Compound & Case & Method & Remark & Result \\
\hline
TiN(111), with a full layer of O in the places of the next N, and H on one O in three & surface Ti atom (bonded to 3 O, and to 2 F and N of the adsorbate; 0.9 Å above the adsorbate-free surface's top heavy atom) beside reacted NF3 (split into F2N (on Ti) and F (on Ti)), coverage 1.08 per nm² & r2SCAN on r2SCAN+rVV10 geometries & an idealized termination; other products may be lower & Bader charge of Ti (ground state) 2.25 e; Bader charge of Ti (with the core hole, counting its charge) 1.89 e \\
gas-phase dissociative ionization e⁻ + BH2Me → BHMe⁺ + H + 2 e⁻ & - & PBE0-D3(BJ)//ωB97X-D3(BJ) & not checked against measurements & thermochemical threshold energy at 0 K 11.32 eV \\
single H atom inserted into amorphous Ta$_{50}$N$_{32}$O$_{18}$ & in one cell, at the most stable site, with nearby atoms Ta 1.94, Ta 1.97, O 2.28 Å away, without zero-point energy & r2SCAN & not checked against measurements; a learned potential made the glass & solution energy at the most stable site (per atom, from H2 gas) -0.52 eV \\
removal of one oxygen atom from an isolated YOF molecule to leave YF & - & B2GP-PLYP-D3(BJ)//ωB97X-D3(BJ) & not checked against measurements & bond dissociation energy at 0 K 6.15 eV \\